Calculated properties

PbSnSSe (#6), 2D form, 2-layer slab by rVV10 (remark: doubtful) => ionization energy 5.1 eV
Al$_5$P$_3$AsSb (#160), (11$\bar{2}$0)-oriented surface, 6.0 Å thick by r2SCAN+rVV10 => ionization energy 5.3 eV
BaZnP (#12), (010)-oriented surface, 12.5 Å thick by r2SCAN+SOC => ionization energy 2.7 eV
CuIrS$_2$, thin film exposing the (11$\bar{2}$0) face, roughly 14 angstroms thick, using the ordered phase's crystallographic axes by DFT-PBEsol => ionization energy 5.2 eV
Mo$_2$STe$_3$, point defect $\mathrm{Se_{Te}}$ (site 2 of 3) in a sheet, 1 of 18 replaced by HSE12 (remark: doubtful) => ionization energy 5.7 eV
AuGaSe2 (I-42m), (101) surface, 10.3 Å film by DFT (r2SCAN) => ionization energy 6.1 eV
KNOF$_2$ (#62), (100)-oriented surface, 6.9 Å thick by DFT (r2SCAN) => ionization energy 6.8 eV
LaVO$_4$ (#125), (100)-oriented surface, 11.5 Å thick by DFT-PBEsol => ionization energy 7.0 eV
SrPbSe$_2$ (#166), (11$\bar{2}$0)-oriented surface, 8.7 Å thick by DFT-PBEsol => ionization energy 4.4 eV
Mg$_2$CdZnO$_4$ (#156), (11$\bar{2}$0)-oriented surface, 6.7 Å thick by DFT (LDA) => ionization energy 5.9 eV
Ga$_5$N$_2$P$_3$ (#44), (100)-oriented surface, 7.1 Å thick by DFT (LDA) => ionization energy 5.6 eV
AmI$_2$ (#14), (001)-oriented surface, 11.4 Å thick by HISS => ionization energy 5.1 eV
AgAsO3 (C2/m), (110) surface, 8.2 Å film by DFT (r2SCAN) => ionization energy 6.0 eV
Cs$_2$MnCl$_6$ (#225), (110)-oriented surface, 3.6 Å thick by DFT (r2SCAN) => ionization energy 6.9 eV
Ba$_2$SrWO$_6$ (#12), (010)-oriented surface, 12.0 Å thick by WC => ionization energy 4.6 eV
BiVO$_4$ (#5), (100)-oriented surface, 9.5 Å thick by AM05 => ionization energy 7.0 eV